{"formula": "LiNiO2", "sg": "I-4m2", "xc": "r2SCAN+U", "spin-induced phonon frequency shift at the Gamma point [1/cm]": 49, "lowest q = 0 optical vibrational frequency among the two magnetically ordered states [1/cm]": 146}